NbVO5 (space group Pnma) / r²SCAN+rVV10 / crystallographic density Dx 3.24 g/cm3 / ΔE vs. competing phases 19 meV per atom / atomisation energy per atom 6.43 eV atom⁻¹
monoclinic NiGa₂O₄ (space group P2₁/m) / r²SCAN+U / G 88 GPa / E 228 GPa